DFT results

1. wolframite-type WFeO4, (001) face, 4.9 Å thick film: hybrid DFT (HSE06) calculated bandgap energy 2.79 eV